Simulation summary

HSE06-D3(BJ)//r2SCAN+rVV10 predicts that the reaction N-H* + Ru(tmm)(CO)3 → N-Ru(CO)3(tmm·H)* (Ru(tmm)(CO)3 = tricarbonyl(trimethylenemethane)ruthenium) on (101)-oriented α-cristobalite SiO2 capped with 4.9 NH2 per nm² of surface (1.63 nm² cell) (remark: r2SCAN+rVV10 missed its lab check on barriers; a lower path may exist; the slab has a lower form; the surface is metastable, as it has a lower form) has an activation energy from the adsorbed state of 1.21 eV and an apparent activation energy relative to the separated reactants of 0.60 eV. optB88-vdW//r2SCAN+rVV10 gives the reaction Ru(EtCp)* + H2 → RuH(EtCp)* + H* (with that H on an atom that held the fragment) on amorphous Al2O3 carrying chemisorbed O-Ru(EtCp)* (from Ru(EtCp)(NC4H4) + O-H*, pyrrole eliminated), 7.2 OH per nm² (1.11 nm² cell) (remark: not checked against measurements; one patch of a glass that a learned potential made; the precursor's own reaction is doubtful; the reference surface relaxed to a lower form; the slab has a lower form) an activation energy from the adsorbed state of 1.01 eV, an apparent activation energy relative to the separated reactants of 0.84 eV and a ΔE_rxn (separated reactants → adsorbed products) of 0.78 eV. ωB97M-V//r2SCAN+rVV10 gives the reaction N-H* + Ru(EtCp)2 → N-Ru(EtCp)* + EtCpH (Ru(EtCp)2 = bis(ethylcyclopentadienyl)ruthenium) at a full inhibitor layer of 1,2-ethanedithiol (bound by ethanedithiol + NH2* → C2H5S2* + NH3; 3.4 per nm²) on amorphous Si3N4 surface with 4.3 NH2 nm⁻² and 4.3 NH nm⁻² (1.16 nm² cell) (remark: not checked against measurements; an unconfirmed saddle; crowded by its periodic images; its edge-sharing tetrahedra may be unusually reactive; one patch of a glass that a learned potential made; the reference layer relaxed to a lower form; the slab has a lower form) an activation energy from the adsorbed state of 3.99 eV. ωB97M-V//r2SCAN+rVV10 predicts that the reaction Ru(tmm)(CO)3 → Ru(tmm)(CO)2* + CO (Ru(tmm)(CO)3 = tricarbonyl(trimethylenemethane)ruthenium) on OH-covered m-HfO2(-111) (terminal hydroxyls: 2.3 nm⁻², bridging hydroxyls: 2.3 nm⁻²) (1.31 nm² cell) (remark: r2SCAN+rVV10 missed its lab check on barriers) has an activation energy from the adsorbed state of 1.51 eV and an apparent activation energy relative to the separated reactants of 0.57 eV. r2SCAN+rVV10 predicts that the reaction [C6H5N]H* + InCp → [C6H5N]In* + CpH (InCp = (cyclopentadienyl)indium) at a full inhibitor layer of aniline (bound by aniline → C6H6N* + ½ H2; 4.5 per nm²), less one molecule per cell, on pristine (100) surface of TiN (1.78 nm² cell) (remark: not checked against measurements; its electronic state is in doubt) has an activation energy from the adsorbed state of 1.38 eV. HSE06-D3(BJ)//r2SCAN+rVV10 gives the reaction Si-H* + Ru(dmbd)(CO)3 → Si-Ru(CO)3(dmbd·H)* (Ru(dmbd)(CO)3 = tricarbonyl(2,3-dimethylbutadiene)ruthenium) on Si0.5Ge0.5(100)-(2×1), with one H on each dimer atom (1.22 nm² cell) (remark: r2SCAN+rVV10 missed its lab check on barriers; one random arrangement of the alloy; the saddle may be that of another motion) an activation energy from the adsorbed state of 1.41 eV and an apparent activation energy relative to the separated reactants of 0.70 eV. rev-vdW-DF2//r2SCAN+rVV10 predicts that the reaction Hf(OiPr)4 → Hf(OiPr)3* + OiPr* (Hf(OiPr)4 = tetraisopropoxohafnium) on bare Pt(111) (1.67 nm² cell) (remark: r2SCAN+rVV10 missed its lab check on barriers; its electronic state is in doubt; the saddle may be that of another motion) has an activation energy from the adsorbed state of 0.74 eV and an apparent activation energy relative to the separated reactants of -1.54 eV. optB88-vdW//r2SCAN+rVV10 predicts that the reaction N-H* + MoOCl4 → N-MoOCl3* + HCl on Si(100)-(2×1), with one NH2 and one H on each dimer, and every NH2 on the same side of the row (1.18 nm² cell) (remark: r2SCAN+rVV10 missed its lab check on barriers; an electron probably moves on adsorption; the path was followed in a higher electronic state) has an activation energy from the adsorbed state of 0.68 eV.